Calculated properties

Formula	Symmetry	Method	Remark	Result
SrAuZn2Ge	I4mm	r²SCAN	metallic, and in good metals electrons carry most of the heat	carrier thermal conductivity at 300 K according to the Wiedemann–Franz law 51 W/mK; K/μ 2.09; longitudinal speed of sound 3.88 km s⁻¹; transverse sound velocity 2.09 km s⁻¹; mean sound speed 2.34 km s⁻¹; Debye temperature 254 K; amorphous limit of the lattice thermal conductivity 0.60 W/mK
La2CoPdO6	P21/c	r2SCAN+U	-	largest local spin moment inside an integration sphere 2.51 μ_B; energy difference E_non-AM − EAM between the most stable non-altermagnetic and altermagnetic orders -12 meV per magnetic atom